DFT results

When a short-circuited Ru(0001)/Hf0.5Zr0.5O2(111)/Ru(0001) capacitor with a polar Pca2_1 film (8 cation planes thick, ordered alloy, hcp Ru strained to fit the film, abrupt single-domain model, polarization counted from cubic fluorite, at the interface that the polarization points toward) is calculated with r2SCAN+rVV10 (remark: not checked against measurements), the areal density of O(film)–Ru(electrode) contacts is 6.6 per nm², the minimum distance between O in the film and Ru in the electrode is 2.04 Å, the average O(film)–Ru(electrode) contact distance is 2.09 Å, the areal density of Zr(film)–Ru(electrode) contacts is 17.7 per nm², the minimum distance between Zr in the film and Ru in the electrode is 2.95 Å and the average Zr(film)–Ru(electrode) contact distance is 3.40 Å.
When a SrRuO3/t-KNbO3 (P4mm)/SrRuO3 (001) junction with RuO2-terminated electrodes at zero bias (short circuit) (17 cation planes thick, ending in KO, cubic perovskite SrRuO3 strained to fit the film, abrupt single-domain model, at the interface that the polarization points away from) is calculated with r2SCAN+rVV10 (remark: not checked against measurements), the areal density of O(film)–Ru(electrode) contacts is 6.3 per nm², the minimum distance between O in the film and Ru in the electrode is 1.88 Å, the average O(film)–Ru(electrode) contact distance is 1.88 Å, the areal density of K(film)–O(electrode) contacts is 25.4 per nm², the minimum distance between K in the film and O in the electrode is 2.86 Å and the average K(film)–O(electrode) contact distance is 2.86 Å.
When a shorted capacitor of polar (Pca21) ZrO2 (111) between Ru(0001) electrodes (4 cation planes thick, hcp Ru strained to fit the film, abrupt single-domain model, polarization counted from cubic fluorite, at the interface that the polarization points toward) is calculated with r2SCAN+rVV10 (remark: not checked against measurements), the areal density of O(film)–Ru(electrode) contacts is 6.6 per nm², the minimum distance between O in the film and Ru in the electrode is 2.03 Å, the average O(film)–Ru(electrode) contact distance is 2.08 Å, the areal density of Zr(film)–Ru(electrode) contacts is 30.6 per nm², the minimum distance between Zr in the film and Ru in the electrode is 2.95 Å and the average Zr(film)–Ru(electrode) contact distance is 3.35 Å.
When a shorted capacitor of polar (Pca21) HfO2 (001) between O-ended RuO2(100) electrodes (8 cation planes thick, rutile RuO2 strained to fit the film, abrupt single-domain model, polarization counted from cubic fluorite, at the interface that the polarization points toward) is calculated with r2SCAN+rVV10 (remark: not checked against measurements; an electrode reconstructed; the film reconstructed here), the areal density of O(film)–Ru(electrode) contacts is 8.9 per nm², the minimum distance between O in the film and Ru in the electrode is 1.85 Å, the average O(film)–Ru(electrode) contact distance is 2.07 Å, the areal density of Hf(film)–O(electrode) contacts is 11.5 per nm², the minimum distance between Hf in the film and O in the electrode is 2.03 Å and the average Hf(film)–O(electrode) contact distance is 2.12 Å.
We ran r2SCAN+rVV10 on a shorted ferroelectric capacitor with P4mm BaTiO3(001) meeting the terminal Ru plane of RuAl(001) at both interfaces (17 cation planes thick, ending in TiO2, CsCl-type RuAl strained to fit the film, abrupt single-domain model, at the interface that the polarization points toward) (remark: not checked against measurements; the electrode is strained by up to 5.9%) and found that its areal density of O(film)–Ru(electrode) contacts is 12.7 per nm², its minimum distance between O in the film and Ru in the electrode is 2.05 Å, its average O(film)–Ru(electrode) contact distance is 2.05 Å, its areal density of Ti(film)–Ru(electrode) contacts is 25.4 per nm², its minimum distance between Ti in the film and Ru in the electrode is 2.77 Å and its average Ti(film)–Ru(electrode) contact distance is 2.77 Å.
When a short-circuited Ru(0001)/HfO2(111)/Ru(0001) capacitor with a polar Pca2_1 film (4 cation planes thick, hcp Ru strained to fit the film, abrupt single-domain model, polarization counted from cubic fluorite, at the interface that the polarization points toward) is calculated with r2SCAN+rVV10 (remark: not checked against measurements), the areal density of O(film)–Ru(electrode) contacts is 6.7 per nm², the minimum distance between O in the film and Ru in the electrode is 2.05 Å, the average O(film)–Ru(electrode) contact distance is 2.10 Å, the areal density of Hf(film)–Ru(electrode) contacts is 31.2 per nm², the minimum distance between Hf in the film and Ru in the electrode is 2.95 Å and the average Hf(film)–Ru(electrode) contact distance is 3.34 Å.